- Cl solute at the Σ7(21-30)[0001] STGB in hcp Ru, Γ = 1/0.61 atoms/nm²: RPBE (remark: only its sign in r2SCAN was checked against measurements; the host has moments that may be an artifact) Δ(2γ_int) per solute atom in the Rice-Wang model, solute at its most stable site on either fracture surface (negative = embrittling) -4.49 eV
- amorphous InGaZnO4 (cooled at 3 K/ps), Ga atom (bonded to 4 O; 3.92 Å from the defect) at an O vacancy (charge 0; the missing O was bonded to 1 Ga and 2 Zn; nearest metals Zn at 1.5 Å, Ga at 1.7 Å, Zn at 1.9 Å, Zn at 3.2 Å and Zn at 3.5 Å): LAK on r2SCAN geometries (remark: such values missed their lab check; a learned potential made the glass) NQCC C_Q for Ga-71 -14.1 MHz
- a-SiO2 (4.1 OH/nm²), reaction [C4H9O3P]H* + Hf(NEtMe)4 → [C4H9O3P]Hf(NEtMe)3* + HNEtMe (Hf(NEtMe)4 = tetrakis(ethylmethylamido)hafnium) at a full inhibitor layer of butylphosphonic acid (bound by BuPO3H2 + OH* → PC4H10O3* + H2O; 3.4 per nm²), A = 1.45 nm², P = 10 Pa: transition-state theory on optB88-vdW//r2SCAN+rVV10 (remark: not checked against measurements; a chelated product may be lower; from a constrained structure, not a true saddle; one patch of a glass that a learned potential made; the slab has a lower form; the top may be a constrained point on the way into the layer; with estimated vibrations) log10 of the reverse rate constant in s⁻¹ at 250 °C -3.3
- amorphous Al2O3 with 7.2 OH per nm², Si atom (in C3H9Si; bonded to 3 C, and to O of the surface) of the adsorbed product of the step O-H* + SiMe3(NMe2) → O-SiMe3* + HNMe2, coverage 0.90 per nm²: PBEsol ΔSCF on r2SCAN+rVV10 geometries (remark: not checked against measurements; one small patch, and a learned potential made the glass; the surface is metastable, as it has a lower form; the product may have lower forms) E_B(Si 2p3/2) − E_B(Si 2p3/2, Si bonded to N and 3 C in SiMe3(NMe2) gas) -0.71 eV
- N segregated to the Σ3(110) twist grain boundary of bcc Mo, Γ = 1/0.84 atoms/nm²: RPBE (remark: the same calculation in r2SCAN missed its lab check) segregation energy from interstitial solution in bulk molybdenum to the energetically most favourable site (negative if bound) -1.26 eV
- aminated monoclinic HfO2(001), with 3.8 bridging NH2 and 3.8 bridging OH per nm², inhibitor layer of aniline (bound by aniline + NH2* → C6H6N* + NH3), 1.06 nm² cell: r2SCAN+rVV10 (remark: this method missed its lab check on layers' densities and losses; the slab has a lower form) reaction energy per newly adsorbed molecule as the surface density rises from 0 to 0.9 molecules/nm² -0.04 eV, reaction energy per newly adsorbed molecule as the surface density rises from 0.9 to 1.9 molecules/nm² -0.12 eV, reaction energy per newly adsorbed molecule as the surface density rises from 1.9 to 2.8 molecules/nm² -0.12 eV, reaction energy per newly adsorbed molecule as the surface density rises from 2.8 to 3.8 molecules/nm² -0.22 eV
- WCp2H2 adsorbed on bare Cu(111), not dissociated, surface concentration 1.14E14 cm-2: r2SCAN+rVV10 (remark: this method missed its lab check) adsorbate binding energy E_b (more negative = stronger binding) -1.37 eV
- abstraction BBr3(g) + SiH3(g) → BBr2(g) + SiH3Br(g): ωB97M-V//ωB97X-D3(BJ) 298 K reaction enthalpy 30.3 kJ mol⁻¹, Gibbs free energy of the products relative to the reactants at 100 °C and 1 bar 24.7 kJ mol⁻¹, Gibbs free energy of the products relative to the reactants at 200 °C and 1 bar 23.2 kJ mol⁻¹, Gibbs free energy of the products relative to the reactants at 300 °C and 1 bar 21.9 kJ mol⁻¹, Gibbs free energy of the products relative to the reactants at 400 °C and 1 bar 20.5 kJ mol⁻¹
- clean Si(001)-(2×1) terraces separated by rebonded SB steps, reaction SiH3CH3(g) → SiH2CH3* + H* (dissociative adsorption) at the two atoms of the upper terrace's last dimer (bare Si and bare Si), in-plane supercell area 4.73 nm²: transition-state theory on HSE06-D3(BJ)//r2SCAN+rVV10 (remark: r2SCAN+rVV10 missed its lab check on barriers; the steps were kept buckled, though a level form with spins is lower in some methods) log₁₀ of the rate of crossing the barrier from the gas, per free site, in s⁻¹, at p = 1 Torr and T = 400 °C 3.9, log₁₀ of the rate of crossing the barrier from the gas, per free site, in s⁻¹, at p = 1 Torr and T = 600 °C 3.5, log₁₀ of the rate of crossing the barrier from the gas, per free site, in s⁻¹, at p = 1 Torr and T = 800 °C 3.3, log₁₀ of the rate of crossing the barrier from the gas, per free site, in s⁻¹, at p = 1 Torr and T = 1000 °C 3.1
- NH2/NH-terminated amorphous Si3N4 (4.3 NH2/nm², 4.3 NH/nm²), reaction [C7H5O2]* + Ru(tmm)(CO)3 → [C7H5O2]Ru(tmm)(CO)2* + CO (Ru(tmm)(CO)3 = tricarbonyl(trimethylenemethane)ruthenium) at a full inhibitor layer of benzoic acid (bound by PhCOOH + NH2* → C7H5O2* + NH3; 4.3 per nm²), A = 1.16 nm², P = 10 Pa: transition-state theory on rev-vdW-DF2//r2SCAN+rVV10 (remark: not checked against measurements; from a constrained structure, not a true saddle; its edge-sharing tetrahedra may be unusually reactive; one patch of a glass that a learned potential made; the final products' energy is unknown; the slab has a lower form; with estimated vibrations) log10(r_net / s⁻¹) per site at 150 °C, competing reactions neglected -62.3, log10(r_net / s⁻¹) per site at 250 °C, competing reactions neglected -50.4, log10(r_net / s⁻¹) per site at 350 °C, competing reactions neglected -42.4
- La-doped HfO2/SiO2 gate stack on Si(001), Si atom (bonded to 4 O at 1.59 to 1.62 Å; 1.7 Å into the amorphous SiO2 from the Si/SiO2 interface at the channel's upper face) in a stack: HSE06 (remark: one small model of the interface) IAO partial charge on Si in the ground state 1.83 e